Simulation summary

According to r2SCAN+rVV10, a surface Rh atom (bonded to 9 Rh, and to Ta of the adsorbate; level with the adsorbate-free surface's top heavy atom) beside intact adsorbed TaF5 on clean Rh(111) (coverage 1.01 per nm²) has a length of the shortest rhodium–rhodium bond of 2.66 Å, a d_max(Rh–Rh) of 2.71 Å and a Rh–Ta bond length to the adsorbate of 2.65 Å.